formula	space group	case	theory	remark	result
alpha-Ba2F8Zr	-	-	r2SCAN	-	modulus of rigidity 27 GPa; elastic modulus 71 GPa
Cd3KRh	Imma, no. 74	(010) surface	r2SCAN	-	surface energy per unit area 0.62 J m⁻²
wurtz-stannite CdCu2Se4Si	-	(230) surface	r2SCAN	perhaps lowered by a distortion	surface energy per unit area 0.30 J m⁻²
B2Fe2Y	I4/mmm, no. 139	(105) surface	r2SCAN	-	work function Φ 3.07 eV